{"formula": "amorphous HfO2 with 6.7 OH per nm²", "case": "tetrakis(dimethylamido)hafnium adsorbed on a full inhibitor layer of butyl(dimethylamino)dimethylsilane (bound by SiMe2(nBu)(NMe2) + H* → SiC6H15* + C2H7N; 2.5 per nm²), 1.19 nm² cell", "xc": "transition-state theory on HSE06-D3(BJ)//r2SCAN+rVV10", "remark": "not checked against measurements; one patch of a glass that a learned potential made; with estimated vibrations", "log10 of the molecular desorption rate constant in s⁻¹ at 150 °C": 10.4, "log10 of the molecular desorption rate constant in s⁻¹ at 250 °C": 12.1}